Relaxed structures from a DFT study of an As vacancy near the interface of pseudomorphic In0.5Ga0.5As on InP(001)

They can include metastable forms and reference structures, such as a clean host or a free molecule. Learned potentials proposed many of the starting structures, and made any amorphous part.

A periodic cell (As55Ga24In72P40, charge -2, net moment 1 μB), relaxed in HSE06:
191
Lattice="11.8138 0 0 0 11.8138 0 0 0 35.5036" pbc="T T T"
As 4.403 1.517 0.782
As 10.312 1.502 0.759
As 1.552 4.301 0.768
As 7.464 4.293 0.779
As 4.399 7.43 0.766
As 10.306 7.418 0.783
As 1.56 10.21 0.781
As 7.46 10.207 0.772
In 5.929 5.867 2.23
In 0.022 11.763 2.247
Ga 2.971 2.908 2.263
Ga 8.887 2.873 2.254
In 0.016 5.841 2.251
Ga 2.991 8.817 2.272
Ga 8.883 8.814 2.269
In 5.931 11.759 2.25
As 1.625 1.413 3.716
As 7.542 1.394 3.726
As 10.254 4.324 3.706
As 4.334 4.397 3.698
As 1.615 7.33 3.696
As 7.527 7.317 3.708
As 4.357 10.288 3.737
As 10.235 10.304 3.716
In 0.019 2.846 5.246
In 5.928 2.894 5.17
Ga 8.892 5.808 5.152
Ga 2.974 5.868 5.181
In 0.014 8.805 5.194
In 5.988 8.826 5.242
Ga 2.977 11.758 5.211
Ga 8.886 11.742 5.255
As 1.616 4.388 6.637
As 7.513 4.368 6.634
As 4.324 7.35 6.632
As 10.247 7.254 6.579
As 4.365 1.416 6.657
As 1.582 10.311 6.657
As 10.28 1.341 6.757
As 7.623 10.231 6.756
Ga 2.985 2.926 8.104
Ga 8.893 2.909 8.124
In 5.89 5.844 8.095
In 0.079 5.922 8.13
Ga 2.91 8.796 8.12
In 5.976 11.748 8.142
Ga 9.093 8.711 8.259
In 0.006 11.638 8.364
As 7.442 7.334 9.532
As 7.583 1.411 9.61
As 1.615 1.501 9.576
As 4.282 4.433 9.573
As 10.221 4.454 9.554
As 1.389 7.598 9.646
As 4.285 10.333 9.553
In 10.825 9.561 10.216
In 5.923 2.941 11.014
In 0 2.983 11.018
Ga 2.86 6.031 10.955
Ga 8.847 5.963 11.024
In 5.905 8.872 10.996
Ga 2.883 11.777 11.067
Ga 9.06 11.769 11.104
As 10.253 7.63 12.243
As 1.354 10.228 12.248
As 4.293 1.491 12.473
As 1.567 4.517 12.459
As 7.477 4.473 12.48
As 4.282 7.423 12.465
As 7.466 10.391 12.48
As 10.255 1.554 12.567
In 11.779 6.104 13.806
Ga 2.844 8.966 13.795
Ga 2.934 3.009 13.894
Ga 8.856 3.04 13.944
In 5.874 5.955 13.938
Ga 8.848 8.88 13.855
In 0.071 11.794 13.895
In 5.883 0.052 13.966
As 10.231 4.553 15.35
As 1.585 1.543 15.39
As 7.5 1.551 15.412
As 4.293 4.446 15.404
As 1.581 7.481 15.37
As 7.486 7.456 15.387
As 4.252 10.35 15.368
As 10.205 10.355 15.368
Ga 2.942 0.049 16.822
Ga 8.864 0.032 16.815
In 11.794 3.034 16.831
Ga 2.922 5.96 16.805
Ga 8.848 5.973 16.824
In 5.893 2.994 16.894
In 5.872 8.913 16.853
In 11.79 8.911 16.866
As 4.359 1.418 18.336
As 10.275 1.444 18.3
As 1.526 4.563 18.318
As 7.443 4.566 18.325
As 4.354 7.331 18.313
As 10.266 7.341 18.334
As 1.525 10.469 18.322
As 7.431 10.464 18.313
In 5.902 0.028 19.922
In 11.803 0.048 19.906
In 2.939 2.991 19.874
In 8.854 2.985 19.871
In 5.894 5.945 19.913
In 11.801 5.94 19.918
In 2.94 8.896 19.87
In 8.843 8.901 19.877
P 1.466 1.525 21.389
P 7.377 1.523 21.388
P 4.432 4.438 21.385
P 10.339 4.434 21.389
P 1.467 7.43 21.387
P 7.371 7.43 21.389
P 4.432 10.339 21.388
P 10.339 10.353 21.382
In 2.948 0.021 22.84
In 8.857 0.022 22.844
In 2.948 5.929 22.841
In 8.854 5.928 22.84
In 5.902 2.975 22.875
In 11.808 2.975 22.88
In 5.9 8.88 22.88
In 11.806 8.886 22.871
P 4.427 1.482 24.343
P 10.334 1.483 24.347
P 7.39 4.449 24.344
P 1.484 4.45 24.345
P 4.426 7.388 24.346
P 10.334 7.391 24.34
P 1.483 10.357 24.343
P 7.391 10.356 24.344
In 0.001 0.007 25.82
In 5.907 0.007 25.819
In 2.954 2.96 25.818
In 8.86 2.961 25.82
In -0.001 5.916 25.817
In 5.907 5.913 25.82
In 2.952 8.868 25.819
In 8.86 8.867 25.818
P 1.483 1.475 27.299
P 7.39 1.474 27.299
P 4.438 4.428 27.299
P 10.346 4.429 27.298
P 1.482 7.382 27.298
P 7.389 7.381 27.298
P 4.439 10.335 27.298
P 10.345 10.335 27.299
In 0.005 2.946 28.779
In 5.912 2.946 28.779
In 2.958 5.9 28.78
In 8.865 5.899 28.778
In 0.005 8.853 28.779
In 5.912 8.853 28.779
In 2.959 11.807 28.779
In 8.866 11.806 28.781
P 4.438 1.468 30.252
P 10.345 1.466 30.255
P 1.494 4.408 30.254
P 7.401 4.407 30.253
P 4.438 7.374 30.254
P 10.345 7.372 30.251
P 1.495 10.314 30.252
P 7.402 10.313 30.254
In 0.01 5.886 31.722
In 5.918 5.885 31.722
In 0.012 11.79 31.723
In 5.917 11.793 31.72
In 2.965 2.932 31.757
In 8.87 2.932 31.758
In 2.964 8.84 31.758
In 8.873 8.835 31.756
P 1.491 1.426 33.209
P 7.395 1.426 33.21
P 4.454 4.42 33.211
P 10.359 4.422 33.21
P 1.487 7.335 33.21
P 7.397 7.331 33.21
P 4.453 10.33 33.21
P 10.365 10.318 33.21
In 0.015 2.917 34.677
In 5.923 2.918 34.684
In 2.967 5.873 34.724
In 8.876 5.87 34.731
In 0.02 8.822 34.693
In 5.924 8.828 34.677
In 2.97 11.781 34.73
In 8.876 11.769 34.718

A periodic cell (As55Ga24In72P40, charge -1), relaxed in HSE06:
191
Lattice="11.8138 0 0 0 11.8138 0 0 0 35.5036" pbc="T T T"
As 4.405 1.519 0.782
As 10.31 1.504 0.756
As 1.551 4.303 0.767
As 7.467 4.293 0.779
As 4.398 7.434 0.764
As 10.308 7.42 0.785
As 1.563 10.209 0.78
As 7.458 10.212 0.773
Ga 8.889 2.875 2.249
In 0.015 5.839 2.248
In 5.931 5.871 2.215
In 0.016 11.758 2.232
In 5.93 11.762 2.249
Ga 2.968 2.909 2.253
Ga 2.998 8.823 2.269
Ga 8.887 8.823 2.26
As 1.619 1.406 3.702
As 7.55 1.389 3.73
As 10.255 4.321 3.711
As 4.338 4.399 3.687
As 1.614 7.336 3.691
As 7.53 7.324 3.695
As 4.359 10.295 3.749
As 10.232 10.311 3.721
In 5.932 2.896 5.148
Ga 8.893 5.822 5.132
In 0.008 2.815 5.234
Ga 2.977 5.873 5.154
In 0.021 8.814 5.184
In 6.015 8.84 5.233
Ga 2.957 11.759 5.204
Ga 8.892 11.747 5.269
As 4.361 1.423 6.637
As 1.626 4.366 6.596
As 7.511 4.381 6.616
As 10.236 7.275 6.573
As 4.337 7.359 6.605
As 1.539 10.35 6.675
As 10.297 1.318 6.798
As 7.657 10.218 6.787
In 0.056 5.869 8.044
Ga 2.927 8.827 8.044
Ga 2.985 2.927 8.082
Ga 8.924 2.95 8.082
In 5.895 5.861 8.075
In 5.937 11.71 8.091
Ga 9.135 8.696 8.34
In 11.773 11.588 8.494
As 7.457 1.522 9.527
As 4.251 4.476 9.545
As 7.44 7.323 9.547
As 1.466 7.496 9.53
As 4.259 10.337 9.543
As 1.623 1.51 9.556
As 10.215 4.471 9.552
In 11.238 9.224 10.16
In 0.024 3.01 10.972
In 5.844 3.018 11.028
Ga 2.87 6.012 10.992
Ga 8.838 5.96 11.04
In 5.869 8.859 10.954
Ga 2.877 11.802 11.055
Ga 8.608 0.369 11.317
As 10.269 7.603 12.259
As 1.377 10.23 12.252
As 4.288 1.49 12.479
As 1.558 4.51 12.477
As 7.472 4.47 12.491
As 4.285 7.427 12.476
As 7.456 10.368 12.46
As 10.285 1.58 12.562
In 11.776 6.091 13.838
Ga 2.842 8.954 13.813
Ga 2.93 3.001 13.908
Ga 8.898 8.891 13.868
In 0.061 11.755 13.907
In 5.874 0.058 13.983
Ga 8.844 3.049 13.97
In 5.876 5.956 13.955
As 1.569 1.534 15.38
As 7.499 1.547 15.421
As 4.291 4.443 15.407
As 10.232 4.542 15.365
As 1.581 7.475 15.383
As 7.495 7.471 15.373
As 4.255 10.341 15.369
As 10.207 10.357 15.393
Ga 2.939 0.048 16.823
Ga 8.857 0.035 16.84
Ga 2.925 5.955 16.819
Ga 8.844 5.976 16.829
In 5.888 2.997 16.907
In 11.795 3.022 16.851
In 5.879 8.909 16.865
In 11.797 8.902 16.89
As 4.355 1.415 18.334
As 10.274 1.439 18.312
As 1.526 4.559 18.321
As 7.442 4.569 18.323
As 4.357 7.328 18.315
As 10.264 7.336 18.337
As 1.53 10.47 18.325
As 7.429 10.462 18.321
In 5.897 0.028 19.93
In 11.806 0.044 19.92
In 2.939 2.988 19.884
In 8.851 2.989 19.882
In 5.894 5.943 19.923
In 11.801 5.936 19.927
In 2.944 8.893 19.88
In 8.843 8.897 19.89
P 1.467 1.524 21.392
P 7.375 1.523 21.386
P 4.432 4.436 21.386
P 10.339 4.433 21.392
P 1.467 7.428 21.385
P 7.37 7.428 21.391
P 4.432 10.338 21.39
P 10.34 10.35 21.383
In 2.949 0.019 22.849
In 8.856 0.022 22.848
In 2.948 5.928 22.847
In 8.854 5.927 22.849
In 5.901 2.974 22.882
In 11.808 2.974 22.888
In 5.9 8.879 22.888
In 11.808 8.883 22.878
P 4.428 1.482 24.344
P 10.333 1.482 24.347
P 1.484 4.45 24.345
P 7.39 4.448 24.345
P 4.425 7.387 24.346
P 10.334 7.391 24.342
P 1.483 10.355 24.344
P 7.391 10.357 24.344
In 0 0.006 25.824
In 5.908 0.007 25.824
In 2.954 2.96 25.823
In 8.86 2.96 25.824
In 0 5.915 25.823
In 5.906 5.913 25.824
In 2.953 8.867 25.823
In 8.861 8.867 25.822
P 1.482 1.475 27.299
P 7.39 1.474 27.301
P 4.438 4.428 27.3
P 10.346 4.428 27.299
P 1.482 7.382 27.299
P 7.389 7.382 27.298
P 4.439 10.335 27.299
P 10.345 10.335 27.3
In 0.005 2.946 28.781
In 5.912 2.947 28.78
In 2.959 5.9 28.782
In 8.865 5.899 28.779
In 0.006 8.854 28.78
In 5.913 8.853 28.781
In 2.959 11.807 28.78
In 8.866 11.806 28.783
P 4.437 1.469 30.252
P 10.346 1.467 30.256
P 1.494 4.408 30.254
P 7.401 4.408 30.253
P 4.438 7.375 30.255
P 10.345 7.373 30.251
P 1.495 10.315 30.253
P 7.402 10.313 30.256
In 0.01 5.887 31.719
In 5.918 5.886 31.721
In 0.012 11.79 31.723
In 5.917 11.794 31.718
In 2.966 2.933 31.756
In 8.87 2.933 31.756
In 2.965 8.841 31.756
In 8.874 8.836 31.756
P 1.492 1.427 33.21
P 7.394 1.428 33.209
P 4.454 4.422 33.213
P 10.359 4.424 33.21
P 1.488 7.335 33.208
P 7.397 7.333 33.212
P 4.453 10.332 33.21
P 10.366 10.318 33.213
In 0.015 2.919 34.672
In 5.923 2.92 34.68
In 2.967 5.875 34.719
In 8.877 5.872 34.727
In 0.022 8.82 34.689
In 5.926 8.832 34.672
In 2.971 11.782 34.726
In 8.874 11.771 34.712

A periodic cell (As55Ga24In72P40, net moment 1 μB), relaxed in HSE06:
191
Lattice="11.8138 0 0 0 11.8138 0 0 0 35.5036" pbc="T T T"
As 4.388 1.52 0.777
As 10.293 1.514 0.753
As 1.539 4.298 0.764
As 7.453 4.298 0.768
As 4.385 7.435 0.757
As 10.299 7.411 0.784
As 1.54 10.21 0.763
As 7.442 10.209 0.771
Ga 2.954 2.906 2.247
Ga 8.873 2.89 2.237
In 0.001 5.824 2.242
In 5.914 5.867 2.2
Ga 2.965 8.819 2.239
Ga 8.873 8.817 2.242
In 0.001 11.765 2.211
In 5.911 11.763 2.234
As 1.596 1.407 3.702
As 7.527 1.407 3.71
As 10.244 4.314 3.729
As 4.322 4.4 3.684
As 1.607 7.321 3.68
As 7.52 7.314 3.685
As 4.306 10.305 3.718
As 10.219 10.312 3.701
In 5.915 2.904 5.141
Ga 8.875 5.822 5.136
In 0.019 8.816 5.138
Ga 2.96 5.858 5.155
In 5.939 8.816 5.152
Ga 2.931 11.767 5.199
Ga 8.876 11.767 5.213
In 11.807 2.797 5.251
As 4.328 1.439 6.628
As 1.592 4.374 6.613
As 7.514 4.367 6.622
As 4.337 7.337 6.603
As 10.243 7.301 6.565
As 1.539 10.309 6.666
As 7.532 10.279 6.661
As 10.276 1.269 6.81
Ga 2.945 8.811 8.038
Ga 2.939 2.907 8.083
Ga 8.919 2.924 8.085
In 0.028 5.885 8.065
In 5.921 5.867 8.078
Ga 8.979 8.8 8.097
In 5.894 11.74 8.087
In 11.705 11.434 8.457
As 1.551 1.433 9.525
As 7.459 1.501 9.529
As 4.267 4.446 9.532
As 10.219 4.449 9.549
As 1.529 7.446 9.537
As 7.493 7.386 9.522
As 4.262 10.328 9.544
In 11.643 9.265 10.549
Ga 2.926 0.037 11.028
In 0.033 2.988 10.97
In 5.874 3.026 11.028
Ga 2.916 5.967 10.996
Ga 8.868 5.973 11.001
In 5.886 8.869 10.959
Ga 8.597 0.353 11.327
As 10.282 7.598 12.27
As 1.507 10.345 12.39
As 4.314 1.509 12.481
As 1.571 4.491 12.468
As 7.498 4.499 12.473
As 4.313 7.41 12.467
As 7.456 10.364 12.477
As 10.278 1.577 12.555
In 11.798 6.071 13.842
Ga 2.944 3.005 13.917
Ga 2.908 8.906 13.865
Ga 8.907 8.901 13.882
In 5.881 0.062 13.997
Ga 8.851 3.062 13.967
In 5.899 5.954 13.967
In 0.032 11.81 13.975
As 1.591 1.551 15.404
As 7.506 1.559 15.417
As 4.307 4.445 15.409
As 10.245 4.541 15.366
As 1.587 7.463 15.39
As 7.516 7.471 15.377
As 4.277 10.341 15.388
As 10.212 10.351 15.412
Ga 2.947 0.045 16.843
Ga 2.943 5.952 16.833
Ga 8.86 5.975 16.838
Ga 8.86 0.046 16.851
In 5.898 2.999 16.919
In 11.806 3.033 16.873
In 5.904 8.908 16.884
In 11.812 8.9 16.91
As 4.365 1.416 18.338
As 10.282 1.444 18.315
As 1.539 4.567 18.331
As 7.453 4.572 18.326
As 4.37 7.33 18.318
As 10.274 7.334 18.343
As 1.539 10.47 18.334
As 7.441 10.469 18.329
In 5.904 0.03 19.943
In 11.81 0.045 19.929
In 2.947 2.987 19.895
In 8.858 2.991 19.892
In 5.903 5.943 19.932
In 11.81 5.939 19.942
In 2.955 8.892 19.891
In 8.853 8.899 19.899
P 1.471 1.525 21.394
P 7.381 1.526 21.389
P 4.439 4.437 21.388
P 10.345 4.435 21.395
P 1.474 7.431 21.391
P 7.377 7.431 21.392
P 4.438 10.34 21.394
P 10.346 10.352 21.386
In 2.951 0.02 22.855
In 8.859 0.023 22.855
In 5.905 2.975 22.889
In 11.812 2.974 22.894
In 2.953 5.927 22.854
In 8.857 5.928 22.855
In 5.905 8.879 22.894
In 11.812 8.885 22.885
P 4.429 1.483 24.345
P 10.335 1.483 24.348
P 7.392 4.45 24.346
P 1.486 4.451 24.346
P 4.428 7.389 24.347
P 10.336 7.392 24.343
P 1.485 10.357 24.346
P 7.393 10.358 24.346
In 0 0.006 25.826
In 5.907 0.007 25.826
In 2.953 2.96 25.825
In 8.86 2.961 25.826
In 0 5.915 25.824
In 5.907 5.913 25.826
In 2.953 8.867 25.825
In 8.861 8.867 25.824
P 1.48 1.476 27.299
P 7.388 1.476 27.299
P 4.436 4.429 27.299
P 10.344 4.429 27.299
P 1.48 7.383 27.299
P 7.388 7.383 27.298
P 4.436 10.336 27.299
P 10.343 10.336 27.299
In 0.001 2.945 28.779
In 5.908 2.947 28.778
In 2.955 5.9 28.779
In 8.861 5.899 28.777
In 0.001 8.853 28.777
In 5.908 8.853 28.778
In 2.954 11.806 28.779
In 8.862 11.807 28.779
P 10.339 7.375 30.249
P 4.431 1.47 30.25
P 10.339 1.467 30.255
P 1.489 4.409 30.251
P 7.395 4.409 30.252
P 4.432 7.376 30.253
P 1.488 10.315 30.252
P 7.395 10.315 30.252
In 2.958 2.933 31.749
In 8.862 2.932 31.75
In 0.003 5.886 31.711
In 5.91 5.885 31.715
In 2.956 8.84 31.75
In 8.864 8.837 31.747
In 0.002 11.788 31.718
In 5.909 11.794 31.711
P 1.481 1.428 33.206
P 7.383 1.428 33.206
P 4.444 4.422 33.21
P 10.35 4.425 33.205
P 1.478 7.334 33.205
P 7.388 7.335 33.208
P 4.443 10.333 33.205
P 10.351 10.32 33.212
In 0.004 2.919 34.66
In 5.911 2.918 34.67
In 2.955 5.873 34.711
In 8.867 5.873 34.713
In 0.004 8.815 34.675
In 5.913 8.831 34.66
In 2.96 11.782 34.713
In 8.86 11.773 34.707

A periodic cell (As111Ga48In144P80, charge +3), relaxed in HSE06:
383
Lattice="11.8138 11.8138 0 -11.8138 11.8138 0 0 0 35.5036" pbc="T T T"
As -1.539 1.565 0.729
As 1.532 4.33 0.734
As -7.439 7.466 0.736
As -1.536 7.466 0.74
As 4.366 7.469 0.73
As -4.368 10.232 0.734
As 1.535 10.238 0.734
As 7.437 10.237 0.727
As -7.446 13.375 0.736
As -1.532 13.365 0.726
As 4.373 13.379 0.737
As -4.373 16.139 0.73
As 1.543 16.14 0.733
As 7.443 16.144 0.74
As -1.534 19.276 0.726
As 1.539 22.047 0.729
In -11.802 11.817 2.132
In -5.899 11.809 2.147
In -5.921 17.703 2.142
In 0.003 17.708 2.144
Ga 2.951 2.95 2.205
In -5.903 5.901 2.163
In 0.002 5.898 2.16
Ga 2.946 8.848 2.205
Ga -2.95 8.853 2.214
In 0.002 11.805 2.16
In 5.907 11.806 2.151
Ga -2.96 14.737 2.19
Ga 2.956 14.759 2.216
Ga 8.862 14.758 2.209
Ga -2.969 20.648 2.183
Ga 2.956 20.664 2.203
As -7.489 10.344 3.65
As 10.215 10.349 3.618
As -1.583 16.225 3.626
As -4.319 19.155 3.648
As -1.606 4.448 3.666
As 4.304 4.445 3.659
As -4.305 7.349 3.664
As 1.592 7.354 3.662
As -1.597 10.357 3.659
As 4.299 10.364 3.65
As -10.222 13.257 3.662
As -4.31 13.253 3.659
As 1.604 13.254 3.663
As 7.5 13.259 3.666
As 4.314 16.262 3.666
As 1.606 19.153 3.654
In -0.014 20.666 5.035
In -0.001 2.959 5.091
Ga 2.946 5.897 5.132
In 5.867 8.83 5.061
In -5.891 8.857 5.102
In -0.004 8.859 5.097
Ga -8.825 11.816 5.108
Ga -2.951 11.804 5.141
Ga 8.87 11.78 5.091
In 0.002 14.745 5.099
In -5.915 14.751 5.085
In 5.907 14.763 5.107
Ga -2.98 17.636 5.071
Ga 2.959 17.711 5.15
Ga -2.948 5.91 5.155
Ga 2.95 11.804 5.152
As -1.548 19.109 6.513
As -4.321 4.416 6.605
As 1.577 4.419 6.605
As -1.586 7.398 6.602
As 4.309 7.384 6.599
As -10.194 10.258 6.559
As -4.315 10.323 6.601
As 1.576 10.325 6.599
As 7.466 10.341 6.586
As -7.493 13.291 6.604
As -1.582 13.286 6.597
As 4.33 13.293 6.603
As 10.175 13.284 6.617
As -4.33 16.214 6.593
As 1.593 16.217 6.594
As 4.336 19.198 6.598
Ga -3.28 20.291 7.694
In -11.488 12.105 7.779
In -5.936 17.686 8.043
Ga -2.941 3.012 8.106
Ga 2.986 2.989 8.058
In -5.89 5.914 8.077
In 0.007 5.929 8.06
Ga 2.928 8.848 8.058
Ga -8.795 8.862 8.083
Ga -2.947 8.866 8.076
In -5.886 11.817 8.058
In -0.003 11.806 8.073
In 5.857 11.788 8.099
Ga -2.963 14.736 8.054
Ga 2.952 14.75 8.077
In -0.012 17.649 8.074
As -4.312 7.392 9.549
As -7.466 10.338 9.548
As -1.59 10.337 9.548
As 4.266 10.338 9.548
As -4.311 13.283 9.547
As 1.587 13.287 9.544
As 7.476 13.307 9.531
As -1.593 16.199 9.541
As 4.322 16.242 9.529
As 1.631 19.147 9.487
As 4.322 4.433 9.567
As -1.593 4.476 9.554
As 1.587 7.388 9.552
As -10.183 13.342 9.609
As -4.337 19.182 9.565
In -0.012 3.026 11.022
Ga -2.963 5.939 11.042
Ga 2.952 5.925 11.019
In -5.887 8.858 11.038
In -0.003 8.868 11.023
In 5.857 8.887 10.997
Ga -8.795 11.813 11.013
Ga -2.947 11.809 11.019
Ga 2.928 11.827 11.038
In 0.007 14.746 11.036
In -5.889 14.761 11.018
Ga -2.941 17.663 10.989
Ga 2.986 17.686 11.038
In 5.877 14.802 11.053
In 0.325 20.385 11.316
Ga 8.533 12.198 11.402
As -4.33 4.461 12.502
As 1.593 4.458 12.501
As -1.582 7.389 12.499
As 4.33 7.382 12.492
As 1.577 10.35 12.496
As 7.466 10.334 12.509
As -10.194 10.417 12.536
As -4.315 10.352 12.495
As -7.478 13.291 12.498
As -1.586 13.277 12.493
As 4.309 13.291 12.497
As -4.321 16.259 12.491
As 1.577 16.256 12.491
As -1.639 19.205 12.479
As 4.32 19.198 12.491
As -1.548 1.566 12.582
Ga 2.959 2.964 13.946
Ga 2.95 8.871 13.944
Ga -2.948 14.765 13.941
Ga -2.981 3.039 14.025
In -5.916 5.924 14.01
In 0.002 5.93 13.996
In 5.908 5.912 13.989
Ga -8.826 8.86 13.988
Ga -2.951 8.87 13.955
Ga 8.87 8.895 14.005
In -5.89 11.818 13.994
In -0.004 11.816 13.999
In 5.867 11.845 14.035
Ga 2.945 14.778 13.963
In -0.001 17.716 14.004
In 11.8 11.823 14.061
As 4.314 4.413 15.429
As -4.311 7.422 15.436
As 1.604 7.42 15.433
As -7.489 10.331 15.446
As -1.597 10.318 15.437
As 4.299 10.311 15.446
As -10.208 13.336 15.441
As -4.305 13.326 15.431
As 1.592 13.321 15.433
As 7.495 13.334 15.447
As -1.606 16.227 15.429
As 4.304 16.23 15.437
As -4.313 19.23 15.43
As 1.591 19.232 15.433
As -1.584 4.45 15.47
As 10.215 10.326 15.477
Ga -2.96 5.938 16.905
Ga 2.957 5.916 16.88
In -5.899 8.866 16.949
In 0.002 8.87 16.936
In 5.907 8.869 16.945
Ga -8.857 11.825 16.892
Ga -2.95 11.822 16.882
Ga 2.946 11.827 16.891
Ga 8.844 11.841 16.912
In -5.903 14.774 16.933
In 0.002 14.777 16.936
Ga -2.952 17.731 16.887
Ga 2.951 17.726 16.89
In 0.003 2.968 16.952
In 5.893 14.786 16.954
In 0.012 20.672 16.964
As -4.374 4.536 18.366
As 1.543 4.536 18.363
As -1.532 7.31 18.37
As 4.373 7.296 18.359
As -10.274 10.442 18.367
As -4.368 10.443 18.362
As 1.535 10.437 18.361
As 7.437 10.438 18.369
As -7.439 13.209 18.36
As -1.536 13.209 18.356
As 4.366 13.206 18.366
As 10.28 13.213 18.37
As -4.371 16.345 18.356
As 1.532 16.346 18.362
As -1.539 19.11 18.366
As 4.367 19.114 18.36
In -2.958 2.967 19.932
In 2.955 2.961 19.926
In -8.859 8.867 19.93
In -2.954 8.875 19.93
In 2.954 8.867 19.923
In 8.859 8.868 19.931
In -2.953 14.775 19.922
In 2.949 14.776 19.929
In -0.001 0.007 19.978
In -5.912 5.917 19.975
In 0 5.915 19.973
In 5.908 5.912 19.971
In -5.907 11.821 19.972
In -0.001 11.824 19.969
In 5.9 11.823 19.978
In -0.001 17.725 19.977
P 1.472 1.505 21.413
P -1.469 4.417 21.415
P -4.437 7.414 21.412
P 1.473 7.412 21.412
P 7.377 7.41 21.413
P -7.376 10.323 21.414
P -1.468 10.327 21.414
P 4.434 10.319 21.415
P -4.436 13.32 21.411
P 1.469 13.318 21.414
P 7.376 13.319 21.414
P -7.375 16.228 21.413
P -1.473 16.227 21.414
P 4.434 16.229 21.415
P 1.469 19.225 21.414
P -1.471 22.135 21.416
In 0 2.958 22.912
In -2.955 5.914 22.873
In 2.954 5.912 22.873
In -5.907 8.866 22.912
In 0.001 8.867 22.909
In 5.905 8.864 22.912
In -8.861 11.819 22.875
In -2.954 11.821 22.874
In 2.951 11.818 22.874
In 8.858 11.819 22.876
In -5.906 14.772 22.911
In -0.002 14.771 22.912
In 5.904 14.773 22.912
In -2.955 17.725 22.875
In 2.951 17.726 22.876
In -0.001 20.678 22.914
P -4.425 4.442 24.356
P 1.483 4.441 24.357
P -1.481 7.381 24.356
P 4.425 7.379 24.358
P -10.332 10.348 24.358
P -4.424 10.349 24.357
P 1.482 10.348 24.358
P 7.388 10.347 24.358
P -7.388 13.287 24.358
P -1.482 13.288 24.359
P 4.424 13.287 24.357
P 10.332 13.287 24.357
P -4.425 16.254 24.359
P 1.481 16.255 24.358
P -1.483 19.193 24.359
P 4.424 19.195 24.357
In -0.001 0.002 25.831
In -2.955 2.956 25.829
In 2.953 2.956 25.83
In -5.908 5.909 25.83
In -0.001 5.91 25.829
In 5.906 5.908 25.832
In -8.861 8.863 25.831
In -2.954 8.863 25.829
In 2.953 8.862 25.83
In 8.859 8.862 25.831
In -5.907 11.816 25.831
In -0.001 11.816 25.831
In 5.905 11.816 25.831
In -2.954 14.769 25.832
In 2.952 14.769 25.83
In -0.002 17.722 25.833
P 1.475 1.477 27.299
P -1.475 4.431 27.297
P 4.431 4.43 27.3
P -4.431 7.385 27.298
P 1.475 7.384 27.299
P 7.382 7.384 27.301
P -7.382 10.338 27.3
P -1.475 10.338 27.3
P 4.431 10.338 27.3
P 10.338 10.338 27.3
P -4.431 13.29 27.301
P 1.475 13.291 27.3
P 7.382 13.291 27.299
P -1.475 16.244 27.302
P 4.431 16.245 27.299
P 1.475 19.198 27.3
In -0.002 2.953 28.767
In -2.955 5.906 28.767
In 2.952 5.906 28.769
In -5.907 8.859 28.768
In -0.001 8.859 28.768
In 5.905 8.859 28.769
In -8.861 11.813 28.768
In -2.954 11.812 28.77
In 2.953 11.813 28.769
In 8.859 11.813 28.768
In -5.908 14.766 28.769
In -0.001 14.766 28.77
In 5.906 14.767 28.767
In -2.955 17.719 28.77
In 2.953 17.72 28.769
In -0.001 20.673 28.768
P -1.483 1.482 30.241
P 1.481 4.42 30.241
P -7.388 7.388 30.242
P -1.482 7.388 30.24
P 4.424 7.388 30.242
P -4.424 10.326 30.242
P 1.482 10.327 30.241
P 7.388 10.328 30.241
P -7.389 13.294 30.242
P -1.481 13.294 30.244
P 4.425 13.296 30.241
P -4.425 16.233 30.243
P 1.483 16.234 30.243
P 7.389 16.235 30.24
P -1.482 19.202 30.242
P 1.482 22.141 30.241
In 2.951 2.949 31.724
In -0.002 5.904 31.687
In 5.904 5.902 31.687
In -2.954 8.854 31.725
In 2.951 8.857 31.725
In 8.858 8.856 31.724
In -5.907 11.809 31.687
In 0.001 11.808 31.69
In 5.905 11.811 31.687
In 11.813 11.811 31.686
In -2.955 14.761 31.726
In 2.954 14.763 31.726
In 8.859 14.764 31.724
In 0 17.717 31.687
In 5.907 17.717 31.688
In 2.953 20.67 31.724
P -1.473 4.448 33.185
P 4.434 4.446 33.185
P -4.436 7.355 33.188
P 1.469 7.357 33.186
P -1.469 10.348 33.185
P -7.376 10.352 33.185
P 4.434 10.356 33.185
P 10.343 10.354 33.183
P -10.344 13.264 33.186
P -4.437 13.262 33.187
P 1.473 13.263 33.187
P 7.377 13.265 33.186
P -1.469 16.258 33.185
P 4.439 16.261 33.187
P -4.437 19.17 33.185
P 1.472 19.17 33.186
In -0.002 2.951 34.622
In -5.907 8.854 34.627
In -0.001 8.851 34.631
In 5.9 8.852 34.621
In -5.912 14.759 34.624
In 0 14.76 34.627
In 5.908 14.763 34.629
In -0.001 20.668 34.621
In -2.953 5.901 34.677
In 2.949 5.899 34.671
In -8.859 11.808 34.669
In -2.953 11.8 34.669
In 2.954 11.808 34.676
In 8.859 11.807 34.668
In -2.958 17.708 34.668
In 2.955 17.714 34.673
